DFT results

1. chalcopyrite BeSiN2 (I-42d), +0.8% uniaxial strain along [001]: PBEsol (remark: doubtful) orientationally averaged effective hole mass (harmonic average) 0.676 m₀
2. rhombohedral AlScY2N4 (R-3m): LDA volume per atom 11.7 Å^3/atom